Computed values

At the r2SCAN+rVV10 level, a Mo atom (in ClMoO2; bonded to 2 O and Cl, and to O of the surface) of reacted MoO2Cl2 (split into ClMoO2 (on O and Ti) and Cl (on Ti)) on pristine (110) facet of rutile-type TiO2 (coverage 0.87 per nm²) (remark: other products may be lower) shows a shortest bond length Mo-O of 1.67 Å, a longest bond length Mo-O of 1.75 Å, a bond length Mo-Cl of 2.24 Å, a bond length Mo-O (to the surface) of 1.81 Å and a height above the adsorbate-free surface's top heavy atom of 1.5 Å.